Computed values

crystal	symmetry	functional	result
monoclinic CuCo3(PO4)4	Pm	r2SCAN+U	elastic tensor component C44 43.4 GPa; elastic tensor component C55 43.2 GPa; elastic tensor component C66 17.3 GPa; elastic tensor component C15 10.1 GPa; elastic tensor component C25 3.9 GPa; elastic tensor component C35 17.4 GPa
monoclinic TlCrO4F	C2/m	r2SCAN	energy separation between the two highest valence bands 0.04 eV